Compound, Symmetry, Theory, Long-wavelength index of refraction, ε_∞, 589 nm refractive index, Birefringence in the long-wavelength limit, Δn at 589 nm, Absorption threshold for vertical transitions at α = 1 μm⁻¹ [eV]
tungsten nitride (WN2), P6_422, r²SCAN shifted to the HSE06 gap, 2.86, 8.16, 3.84, 0.129, 0.253, 1.87